Calculations on the reaction [C4H9S]* + MoO2Cl2 → Cl* + [C4H9S]MoO2Cl at a full inhibitor layer of butanethiol (bound by BuSH → C4H9S* + H*; 0.7 per nm²) on dried amorphous SiO2, with strained, exposed Si and 1.4 free OH per nm² (1.45 nm² cell, gas at 10 Pa) with transition-state theory on HSE06-D3(BJ)//r2SCAN+rVV10 (remark: not checked against measurements; one patch of a glass that a learned potential made; the slab has a lower form; with estimated vibrations) yield a log10 of net reaction events per site per second at 250 °C, disregarding competing reactions of -3.6, a log10 of net reaction events per site per second at 400 °C, disregarding competing reactions of -3.0 and a log10 of net reaction events per site per second at 550 °C, disregarding competing reactions of -2.6.